Simulation summary

Bi1 Cu3 S4 (P-43m) by MACE-MPA-0 (machine-learned potential) (remark: without LO-TO splitting) -> top zone-centre optical mode 261 cm-1
ordered Ga$_{0.5}$Al$_{0.5}$As$_{0.75}$Sb$_{0.25}$ (R3m) by PBEsol (remark: without LO-TO splitting) -> top zone-centre optical mode 365 cm-1
Mn1 Mo1 O6 Sr2 (I4/m) by PET-OMat-S (machine-learned potential) (remark: without LO-TO splitting) -> top zone-centre optical mode 717 cm-1
Fe4 Mn1 (C2/m) by MACE-MPA-0 (machine-learned potential) (remark: without LO-TO splitting) -> top zone-centre optical mode 231 cm-1